Compound  System  Functional  Remark  Transition level above valence band of monolayer MoS2 (0/-1) [eV]
interstitial H near the interface of amorphous SiO2 on monolayer MoS2  5.1 Å into the amorphous SiO2 from interface 2, bonded to 1 O at charge +1, bonded to 1 Si at charge -1  TASK  one site in one model; a metastable level in HSE06; its depth differs with its charge; the same calculation in HSE06 missed its lab check  1.42